TiSiC$_2$ in R3m, neutral native C interstitial (C$_{\mathrm{i}}$), 28 atoms per supercell, pure elements as reference by PET-OMat-S+D3(BJ) (machine-learned potential) → defect formation energy 1.48 eV
(11-20)-oriented ordered Cd$_{0.25}$Zn$_{0.75}$S$_{0.5}$Se$_{0.5}$ surface in P3m1, 4.0 Å slab by revPBE → calculated energy gap 2.78 eV